{"formula": "BaCuSb(112̄0) surface", "sg": "No. 194", "case": "9.1 Å thick layer", "xc": "GGA-PBEsol", "electron affinity [eV]": 2.75}
{"formula": "Nb₂MnFe₂Al", "sg": "No. 63", "xc": "GGA-PBEsol", "volume [Å³/atom]": 13.3}
{"formula": "SrCaNI", "sg": "P-6m2", "case": "S substituting for I (next to 6 Ca), 1 in 8", "xc": "TASK", "theoretical widest gap near the Fermi level [eV]": 3.141, "theoretical gap between filled and empty levels [eV]": 0.000}
{"formula": "CoCuO3", "sg": "R-3", "case": "(11-20) surface, 7.2 Å film", "xc": "GGA-PBEsol", "work function [eV]": 6.07}
{"formula": "Rb2CdSbH", "sg": "P21/m", "case": "(010) surface, 7.1 Å film", "xc": "HISS+SOC", "electron affinity [eV]": 1.57}
{"formula": "Mg₃Y₄Ir", "sg": "No. 123", "case": "neutral missing Y atom (VY) (14-fold site), 32-atom simulation cell", "xc": "r²SCAN", "mean outward shift of the defect site's first shell of neighbours [Å]": -0.112, "largest shift of a host atom [Å]": 0.288}
{"formula": "Au2ZnAl2", "sg": "Pmmn", "xc": "PET-MAD-S 1.6 (machine-learned potential)", "volume [Å³/atom]": 17.2}
{"formula": "LaPdAuGe₂", "case": "thin film exposing the (100) face, approximately 9 Å thick, indexed in the ordered unit cell, with Cu on the outermost Au sites", "xc": "r²SCAN", "density of states within about 0.2 eV of the Fermi level [states/eV per atom]": 0.613}
{"formula": "HfZrGe₂(0 1 0) surface", "sg": "No. 26", "case": "16.0 Å thick layer", "xc": "rev-vdW-DF2", "work function [eV]": 4.00}
{"formula": "L12 Ni₃Sn", "case": "Lu dopant on a Sn site (LuSn), 1 of 8 replaced", "xc": "GGA-PBEsol", "substitution energy [eV]": -0.23}
{"formula": "TaNb₃Cr₈", "sg": "No. 115", "xc": "GGA-PBEsol", "density of states within about 0.4 eV of the Fermi level [states/eV per atom]": 1.110, "energy of mixing from TaCr2 and NbCr2 in the Fd-3m structure [meV/atom]": -0.305}
{"formula": "Ba₃Mg₂Cu₂Sb₄", "sg": "No. 164", "case": "Sn dopant on a Sb site (SnSb) (4-fold site), 1 of 16 replaced", "xc": "r2SCAN+D3(BJ)-ATM", "remark": "doubtful: the moment doesn't fit the electron count, so bands are partly filled on this k-mesh", "net spin moment of the cell [μB]": 0.555, "largest spin moment on one atom [μB]": 0.116}
{"formula": "Ca₂Mn₂VO₈", "sg": "No. 5", "xc": "r²SCAN", "remark": "doubtful", "hole mass (harmonic mean over directions) [m_e]": 2.848}
{"formula": "Ni7Li4Cu", "sg": "Pm", "xc": "MACE-MPA-0 (machine-learned potential)", "energy of formation [eV/atom]": 0.00}
{"formula": "HfGe₂BiO₈", "sg": "No. 119", "xc": "GGA-PBEsol", "bulk modulus [GPa]": 174}
{"formula": "ThCl4", "sg": "I41/a", "case": "(100) surface, 6.4 Å film", "xc": "r²SCAN", "remark": "doubtful: the cells may differ in a second way, such as a distortion that only some of them made, so their differences needn't come from the stated change", "electron affinity [eV]": 3.89}
{"formula": "MnNi2Cu", "sg": "I4/mmm", "case": "(100) surface, 7.2 Å film", "xc": "GGA-PBEsol", "density of states within about 0.2 eV of the Fermi level [states/eV per atom]": 0.865, "spin polarisation near the Fermi level [%]": 3.53, "largest spin moment on one atom [μB]": 3.747}
{"formula": "Fe₆Ga", "sg": "No. 166", "xc": "GGA-PBEsol", "transverse speed of sound in a polycrystal [km/s]": 3.111, "elastic Debye temperature [K]": 461.2}
{"formula": "rock salt chromium mononitride", "sg": "No. 225", "case": "F dopant on a N site (FN), 1 of 16 replaced", "xc": "GGA-PBEsol", "remark": "not the ground state", "density of states within about 0.4 eV of the Fermi level [states/eV per atom]": 0.831, "spin polarisation near the Fermi level [%]": 44.49}
{"formula": "Y₃GeTe₂", "sg": "No. 12", "case": "Sc dopant on an Y site (ScY) (site 2 of 2), 1 of 18 replaced", "xc": "r²SCAN", "lattice constant a [Å]": 7.417, "lattice constant b [Å]": 12.84, "lattice constant c [Å]": 7.499, "mean distance from the doped site to its 6 nearest neighbours [Å]": 2.996, "change in volume per atom [%]": -0.693}
{"formula": "InAl₅P₅Sb", "sg": "No. 8", "case": "neutral Sb-on-Al antisite (SbAl) (site 4 of 5), 36-atom supercell, elemental reference states", "xc": "optPBE-vdW", "defect formation energy [eV]": 2.38}
{"formula": "In₂GaN₃", "sg": "No. 115", "case": "neutral missing In atom (VIn) (site 2 of 3), 48-atom supercell, elemental reference states", "xc": "GGA-PBEsol", "defect formation energy [eV]": 6.26}
{"formula": "K₂ZrTaO₆", "sg": "No. 225", "case": "Nb dopant on a Zr site (NbZr), 1 of 4 replaced", "xc": "r2SCAN+SOC", "density of states within about 0.4 eV of the Fermi level [states/eV per atom]": 0.412}
{"formula": "Ca₂HfO₄(1 0 0) surface", "sg": "No. 55", "case": "8.5 Å thick layer", "xc": "HSE06", "surface energy [J/m2]": 1.51}
{"formula": "TiNbCN(1 1 0) surface", "sg": "No. 109", "case": "6.1 Å thick layer", "xc": "BEEF-vdW", "work function [eV]": 3.93}
{"formula": "V₂CoNiSi₂", "sg": "No. 166", "case": "neutral Si-on-Ni antisite (Si_Ni), 24-atom simulation cell", "xc": "GGA-PBEsol", "density of states within about 0.4 eV of the Fermi level [states/eV per atom]": 0.855, "spin polarisation near the Fermi level [%]": 6.76, "net spin moment of the cell [μB]": 1.792, "largest spin moment on one atom [μB]": 0.230}
{"formula": "In5Al3As8", "sg": "P222", "case": "neutral Al-on-In antisite (site 4 of 4), 32-atom cell", "xc": "r2SCAN+D3(BJ)", "theoretical widest gap near the Fermi level [eV]": 1.076, "theoretical gap between filled and empty levels [eV]": 1.076}
{"formula": "WSe2", "case": "sheet", "xc": "HSE06", "ionization energy [eV]": 5.55}
{"formula": "YbHgSn(112̄0) surface", "sg": "No. 186", "case": "7.2 Å thick layer", "xc": "r²SCAN", "remark": "4f levels left out", "theoretical band gap [eV]": 0.00}
{"formula": "Li₄Ba₃Bi₄", "sg": "No. 12", "case": "neutral missing Bi atom (VBi) (6-fold site), 33-atom supercell, elemental reference states", "xc": "r2SCAN+SOC", "remark": "doubtful: it includes the strain energy of another functional's geometry", "defect formation energy [eV]": 2.92}
{"formula": "Rh₃PtAl₄", "sg": "No. 47", "xc": "MS-PBEl", "density of states within about 0.4 eV of the Fermi level [states/eV per atom]": 0.291}
{"formula": "PtAu", "sg": "No. 123", "xc": "r²SCAN", "volume [Å³/atom]": 16.4}